rev-vdW-DF2 run on Ir(cyclo[C(CHCH3)CHCHCHCH])(cod) adsorbed on Ir(111), cod: 1,5-cyclooctadiene finished: sum of net atomic Bader charges over the adsorbate = 0.10 e, adsorption-induced work function change at a coverage of one adsorbate per 1.61 nm² = -1.39 eV, ω_max of the adsorbate (harmonic) = 3057 cm^-1
r²SCAN with HSE06 band edges run on alpha-trisilicon tetranitride, Cr at an interstitial site (Crᵢ) (remark: a lower state may be missing; less sure for a partly filled d or f shell; a charge may not be stable; an unsure finite-size correction; the carriers may be the host's own; the host's gap may be too narrow) finished: (+3/+2) triple donor level above the valence band = 0.09 eV, (+3/+2) triple donor level below the conduction band = 6.04 eV
PBEsol (partly with r²SCAN force constants) + T-matrix and Boltzmann transport run on zinc-blende aluminium arsenide (F4̄3m), C incorporated on the Al sublattice (CAl), neutral, 1 unpaired electron, 1e20 defects/cm³, 300 K, relaxation-time approximation (remark: the same calculation in r2SCAN missed its lab check; leaves out scattering by the defect's spin or reorientation; the change in the bonds probably reaches beyond the atoms calculated; from a small supercell, whose images affect the defect strongly) finished: phonon frequency f_50 at 50% of the accumulated κ_ph = 1.6 THz, cutoff phonon mean free path for 50% accumulation of κ_lat = 420 nm
PW6B95-D3(BJ)//ωB97X-D3(BJ) run on addition reaction Rh(acac)(g) + H₂O(g) → RhH(acac)(OH)(g), acac: acetylacetonate (remark: the same calculation in ωB97M-V missed its lab check on transition metals' reaction enthalpies; a ground state's spin is unsure) finished: enthalpy change of the reaction at 298 K = -63.2 kJ mol⁻¹
r²SCAN ΔSCF run on amorphous In-Ga-Zn oxide (In:Ga:Zn = 10:1:1), O atom (neighbours In at 2.07 Å (which has 5 O), In at 2.10 Å (6 O), In at 2.13 Å (6 O); 2.88 Å from the defect) at an O vacancy (charge 0; the missing O was bonded to 3 In; nearest metals In at 1.9 Å, In at 2.0 Å, In at 2.3 Å, In at 3.5 Å and In at 3.8 Å) (remark: not checked against measurements; a learned potential made the glass; it may ionize in a larger cell) finished: oxygen 1s core-level binding energy minus its mean value in the film without defects = -0.57 eV
r2SCAN run on TaNiB (Cmcm), r2SCAN structure, axes c < a < b finished: ρ₀λ product along a (constant mean free path approximation) = 11.3 ×10⁻¹⁶ Ω m², ρ₀λ product along b (constant mean free path approximation) = 42.8 ×10⁻¹⁶ Ω m², resistivity–mean free path product for transport along c, constant-λ approximation = 14.3 ×10⁻¹⁶ Ω m², resistivity scaling figure of merit ρλ (constant-λ approximation, from orientation-averaged σ) = 16.5 ×10⁻¹⁶ Ω m²
r2SCAN run on amorphous In-Ga oxide (In:Ga = 1:1), hydroxyl's H at interstitial H (charge -1; with two electrons trapped on metals) (remark: such values missed their lab check, which had only other elements; a learned potential made the glass; some sites may ionize in a larger cell; some sites aren't minima in HSE06; most sites include a lasting rearrangement of the glass; most sites are probably less stable than at charge +1) finished: unsigned quadrupolar coupling C_Q of the ²H nucleus, average of 16 sites = 0.227 MHz, minimum magnitude of the ²H quadrupolar coupling constant C_Q over 16 sites = 0.159 MHz, largest absolute ²H quadrupole coupling constant C_Q among 16 sites = 0.285 MHz, site-to-site variation in the absolute ²H quadrupole coupling constant C_Q (1σ, 16 sites) = 0.038 MHz, mean magnitude of the ²H quadrupolar coupling constant C_Q over the 3 sites whose O is bonded to 2 In and 1 Ga = 0.217 MHz, size of the quadrupole coupling C_Q of ²H (mean over the 4 sites where its O is bonded to 3 In) = 0.258 MHz
HSE06 ΔSCF on r²SCAN+rVV10 geometries run on bare (100)-oriented silicon surface with asymmetric dimers in a primitive (2×2) pattern, C atom (bonded to 3 H and C; one of 2 alike) of intact adsorbed acetylacetone (enol), coverage 0.85 per nm² (remark: not checked against measurements; at best metastable, as a reacted form is lower) finished: C 1s binding energy shift relative to C bonded to 3 H and C in gas-phase Hacac (1.49 Å from its heavy neighbor) = -1.54 eV
RPBE on rescaled rev-vdW-DF2 geometries run on Mo₃Si(110) slab with one Cu atom substituted at the Mo site 2.4 Å below its Si-terminated surface (remark: the same calculation in rev-vdW-DF2 missed its lab check on pure metals) finished: ΔE_sub (Cu from Cu(s), Mo to Mo(s)) = 1.34 eV, ΔE_seg (this site minus the equivalent site at 4.1 Å depth) = -0.36 eV
LC-ωPBE-D3(BJ)/SMD//B3LYP-D4 with no outer waters run on reaction [Hf(OH)₄(H₂O)₂] + C₄H₆O₆ ⇌ [Hf(C₄H₃O₆)(OH)(H₂O)₃] + 2 H₂O in aqueous solution, ligand, in any protonation state: L-tartrate (remark: not checked against measurements, and ωB97M-V/SMD's mean absolute error on binding constants is 8.1 log units) finished: logarithm of the equilibrium constant (log_10 K) at 25 °C = 11.0
HSE06 run on oxygen vacancy near the a-HfO₂/a-In₂O₃ interface, 4.2 Å into the amorphous In2O3 from interface 2, at a site bonded to 4 In (remark: one site in one model; one charge is only metastable; the defect moves or rebonds away from this site; not converged with the cell's size; a lower structure may be missing; this method missed its lab check; includes rebonding) finished: ΔQ between the relaxed geometries of charge states +2 and 0 = 32.5 amu^½ Å
r2SCAN run on indium gallium zinc oxide (P2/m), W–Zn complex (WIn–ZnGa), with its cations ordered, in its lowest form at each charge (remark: the supercell may bias an open shell's anisotropy; not checked against measurements) finished: lowest eigenvalue of the elastic dipole tensor in charge state +1, with the Fermi level at the VBM (positive for lattice expansion) = -0.9 eV, intermediate principal value of the elastic dipole tensor (positive = expansive) for charge state +1, Fermi level at the VBM = 2.5 eV, most positive principal value of the elastic dipole tensor for charge state +1, Fermi level pinned at the VBM (positive for an expansive defect) = 6.8 eV
ωB97M-V//r²SCAN+rVV10 run on a-SiO₂ (4.1 OH/nm²), H2O adsorbed on a full inhibitor layer of butylphosphonic acid (bound by BuPO3H2 + OH* → PC4H10O3* + H2O; 3.4 per nm²), 1.45 nm² cell (remark: r2SCAN+rVV10 missed its lab check on layers' densities and losses; one patch of a glass that a learned potential made; the slab has a lower form) finished: adsorption energy of the intact molecule, negative when bound = -0.81 eV
binary-encounter-Bethe (BEB) theory on Hartree-Fock orbitals with an ωB97M-V threshold run on gaseous GaH2(PH3), name: dihydrido(phosphine)gallium (remark: not checked against measurements) finished: total EI cross section (50 eV) = 8.90 Å², total EI cross section (70 eV) = 8.97 Å², total EI cross section (100 eV) = 8.40 Å², total EI cross section (200 eV) = 6.42 Å², total EI cross section (500 eV) = 3.79 Å², total EI cross section (1000 eV) = 2.35 Å²
B2GP-PLYP-D3(BJ)//ωB97X-D3(BJ) run on electron-impact cracking of SbBr₃ gas to SbBr₂⁺ + Br + 2e⁻ (remark: not checked against measurements) finished: thermochemical threshold at 0 K = 10.79 eV
r²SCAN molecular dynamics run on aluminum(III) oxide, recoil event initiated on the oxygen sublattice, corundum structure, bonded to 4 Al, 190-atom cell at 0 K, kicked along [-0.77 -0.23 1 0.05], 53° from pointing at a bonded neighbour, on a line that passes 0.6 Å from the O atom 2.5 Å ahead, one trajectory after a recoil of 24.8 eV finished: PKA displacement magnitude Δr(t = 2.62 fs) = 0.45 angstrom, PKA displacement magnitude Δr(t = 3.99 fs) = 0.67 angstrom, PKA displacement magnitude Δr(t = 5.44 fs) = 0.89 angstrom, PKA displacement magnitude Δr(t = 8.83 fs) = 1.33 angstrom, PKA displacement magnitude Δr(t = 13.35 fs) = 1.75 angstrom, PKA displacement magnitude Δr(t = 19.2 fs) = 2.14 angstrom
r²SCAN+rVV10//rev-vdW-DF2 run on TiCp2 adsorbed on Al-terminated Al3Ti(110) (remark: the same calculation in rev-vdW-DF2 missed its lab check; a bond is so stretched that an adsorbate may be little more than its pieces; some starts fell apart, so it may be short-lived) finished: formation energy, ΔE_form, using solid Ti, CH₄ gas and H₂ gas as references = 10.84 eV
r2SCAN run on a-InGaZnO (In:Ga:Zn = 5:1:6), Ga atom (neighbours O at 1.81, 1.84 and 1.85 Å; nearest metal In at 2.83 Å; 1.6 Å from the defect) at an O vacancy (charge +1; the missing O was bonded to 2 In and 1 Ga; nearest metals Ga at 1.6 Å, In at 2.0 Å, Zn at 3.2 Å, Zn at 3.3 Å and In at 3.3 Å) (remark: not checked against measurements; a learned potential made the glass; this method's Ga and In couplings were 30 to 70% too small in two measured radicals; the isotropic part lacks core polarization; this form is never the stable one in HSE06) finished: ⁶⁹Ga Fermi-contact hyperfine constant = 633 MHz, ⁶⁹Ga hyperfine tensor principal component with the smallest absolute value = 575 MHz, intermediate-magnitude principal value of the ⁶⁹Ga hyperfine tensor = 578 MHz, ⁶⁹Ga hyperfine principal value (largest in magnitude) = 746 MHz
rev-vdW-DF2//r²SCAN+rVV10 run on clean copper (111) surface, inhibitor layer of ethanol (bound by EtOH → C2H5O* + ½ H2), 1.48 nm² cell (remark: r2SCAN+rVV10 missed its lab check on layers' densities and losses) finished: mean reaction energy of the molecules added between 0 and 0.7 per nm² = -0.32 eV, mean reaction energy of the molecules added between 0.7 and 1.3 per nm² = -0.30 eV, mean reaction energy of the molecules added between 1.3 and 2 per nm² = -0.30 eV, mean reaction energy of the molecules added between 2 and 2.7 per nm² = -0.21 eV, mean reaction energy of the molecules added between 2.7 and 3.4 per nm² = -0.18 eV, mean reaction energy of the molecules added between 3.4 and 4 per nm² = -0.22 eV
ωB97X-D3(BJ) run on the product complex of the gas-phase abstraction InF3 + SiH3 → InF2 + SiH3F, doublet finished: In–F distance (bond broken in the reaction) = 2.39 angstrom, Mayer bond order (MBO) of the In–F bond cleaved during the reaction = 0.15, Si-F bond distance (bond that forms during the reaction) = 1.66 angstrom, Mayer bond order for the silicon–fluorine bond established in the course of the reaction = 0.86
r2SCAN run on a-InGaZnO (In:Ga:Zn = 2:3:1), O atom (bonded to 2 In, 1 Ga and 1 Zn; 3.61 Å from the defect) at an O vacancy holding two H (charge +2; as one H on metal and a hydroxyl; the missing O was bonded to 1 In and 2 Ga; nearest metals Ga at 2.0 Å, In at 2.0 Å, Ga at 2.5 Å, Zn at 3.5 Å and Ga at 3.5 Å) (remark: not checked against measurements; a learned potential made the glass; without the cell's charged background, about 0.2 eV higher per unit of positive charge; with the core hole its sign may differ) finished: initial-state O 1s core-level binding energy shift relative to the O average in the defect-free film = 0.39 eV, initial-state O 1s core-level shift (CLS) from the same atom's binding energy in the pristine structure = 0.15 eV
r²SCAN on HSE06 geometries run on hexagonal gallium mononitride, O–vacancy complex (ON–VGa), charge +1, spin 3/2, about Cs symmetry, nucleus: Ga with 4 N at 1.93 to 1.94 Å, 1.93 Å from the atom with the most spin, mean of 2 alike, the higher in isotropic coupling's size of 2 such (remark: a state with opposed spins is lower; the ground state is unsure; the isotropic part lacks core polarization; in a test radical the isotropic part was over 25% off the all-electron value) finished: A_iso(⁶⁹Ga) = -37.2 MHz, ⁶⁹Ga anisotropic hyperfine parameter b (A∥ = a + 2b) = -0.34 MHz
scalar-relativistic Hartree-Fock run on an isolated pair of neutral Cr and Cs atoms, lowest electronic state found, relative to the separate atoms (remark: not checked against measurements) finished: interaction energy ΔE_int at 0.7 Å = 662.6 eV, interaction energy ΔE_int at 0.8 Å = 421.2 eV, interaction energy ΔE_int at 0.9 Å = 277.5 eV, interaction energy ΔE_int at 1 Å = 182.7 eV, interaction energy ΔE_int at 1.1 Å = 121.3 eV, interaction energy ΔE_int at 1.2 Å = 82.98 eV
rev-vdW-DF2 run on elementary step PH* → H* + P* on the Si-terminated (011) facet of PtSi (indexed in the cell with b < a < c) finished: breaking P-H bond distance at the TS = 1.99 angstrom, absolute value of the transition-state imaginary frequency, frozen slab = 764 cm^-1, transition-state net Bader charge of the adsorbate = -0.83 e, zero-point energy correction to the forward activation energy = -0.08 eV
HSE06 on r²SCAN geometries (VASP) run on germanium (Fd3̄m), N substituting for Ge at an extrinsic stacking fault (ESF) on (111), charge +1, relative to its site in the bulk (remark: not checked against measurements) finished: segregation energy in a cubic-stacked layer 1.2 Å from the fault centre = -0.012 eV, relative energy of the site with local hexagonal stacking at a distance of 2.0 Å from the middle of the fault = -0.028 eV, segregation energy in a cubic-stacked layer 5.3 Å from the fault centre = -0.027 eV
PBE0-D3(BJ) run on gaseous WF5I finished: closest W-F separation between the central atom and its ligands = 1.836 angstrom, longest W-F bond length, centre to ligand = 1.846 angstrom, d(W-I), centre to ligand = 2.632 angstrom, intrinsic atomic orbital partial charge on the central tungsten = 2.21 e, Bader charge of the central W atom = 3.28 e
rev-vdW-DF2//r²SCAN+rVV10 run on bare GaN(0001)-2×2 surface with Ga adatoms, neutral P atom on N's site, 1.05 nm² cell (remark: r2SCAN+rVV10 missed its lab check) finished: segregation energy from the sixth atomic layer to the second atomic layer, negative if favourable = -1.19 eV
optB88-vdW//PBE0-D3(BJ) run on gas-phase reaction MoO2F2 → MoO2F + F finished: reaction enthalpy Δ_rH at T = 298 K = 580.7 kJ mol⁻¹
r²SCAN+rVV10 run on bare W(110), reaction SiH2(NEt2)2 → SiH(NEt2)2* + H* (SiH2(NEt2)2 = bis(diethylamino)silane) at a full inhibitor layer of butanethiol (bound by BuSH → C4H9* + S* + ½ H2; 2.7 per nm²), less one molecule per cell,, 1.48 nm² cell (remark: not checked against measurements) finished: energy of the adsorbed products relative to the separated reactants = -3.20 eV
scalar-relativistic ωB97M-V run on isolated system of one neutral magnesium atom and one neutral aluminum atom, lowest electronic state found, head-on collision, by centre-of-mass energy (remark: not checked against measurements) finished: distance of closest approach r_0 at E = 1 eV = 2.185 angstrom, distance of closest approach r_0 at E = 3 eV = 1.917 angstrom, distance of closest approach r_0 at E = 10 eV = 1.498 angstrom, distance of closest approach r_0 at E = 30 eV = 1.108 angstrom, distance of closest approach r_0 at E = 100 eV = 0.802 angstrom, distance of closest approach r_0 at E = 300 eV = 0.587 angstrom
HSE06 on r²SCAN+rVV10 geometries run on polar orthorhombic (Pca21) HfO₂, (111) film at +2% biaxial strain (remark: not checked against measurements) finished: computed energy band gap = 6.08 eV
PW6B95-D3(BJ)//ωB97X-D3(BJ) run on the gas-phase addition MoO2Cl2 + H2 → MoH(O)(OH)Cl2 (remark: not checked against measurements) finished: enthalpy change of the reaction at 298 K = 61.8 kJ mol⁻¹